First-principles data

Fe2LaO8Sr3 in Amm2
functional: HSE06
calculated Eg^dir: 1.15 eV

C12H36I4O6S6Zn in R-3
functional: HSE06
calculated Eg^dir: 2.49 eV
calculated Eg^SOC: 2.38 eV
calculated minimum direct band gap with spin-orbit coupling: 2.38 eV

Tl3LaPu2Te6 in C2/m
functional: HSE06
calculated Eg^dir: 1.38 eV

HgIn2Se3 in C2/m
functional: r2SCAN+rVV10
calculated Eg^dir: 1.59 eV
calculated Eg^SOC: 1.47 eV

BaSb2F12 in P-1
functional: HSE06
calculated Eg^dir: 7.38 eV
calculated Eg^SOC: 7.39 eV
calculated minimum direct band gap with spin-orbit coupling: 7.39 eV

BHKO9P2V in P-1
functional: HSE06
calculated Eg^dir: 3.23 eV

Cl8CoTl5 in I-4m2
functional: HSE06
calculated Eg^dir: 1.18 eV
calculated Eg^SOC: 1.17 eV

C16H13N3O4 in P-1
functional: HSE06
calculated Eg^dir: 2.65 eV
calculated Eg^SOC: 2.61 eV

CuIrO6Sr3 in C2/c
functional: HSE06
calculated Eg^dir: 1.62 eV

MgCO3·3H2O nesquehonite
functional: HSE06
calculated Eg^dir: 7.12 eV
calculated Eg^SOC: 7.10 eV

O12Tc2Y5 in C2/m
functional: HSE06
calculated Eg^dir: 1.32 eV

MnSi(BO3)2 in R-3
functional: HSE06
calculated Eg^dir: 6.31 eV

Rb2ZnPt2O6 in C2/m
functional: HSE06
calculated Eg^dir: 3.70 eV
calculated Eg^SOC: 3.54 eV
calculated minimum direct band gap with spin-orbit coupling: 3.68 eV

Rb2MgNiF6 in P4/mmm
functional: HSE06
calculated Eg^dir: 6.51 eV

AgAlI4 in I-4
functional: HSE06
calculated Eg^dir: 4.11 eV
calculated Eg^SOC: 3.78 eV
calculated minimum direct band gap with spin-orbit coupling: 3.78 eV

CuPbSe3Yb in Cmcm
functional: HSE06
calculated Eg^dir: 0.95 eV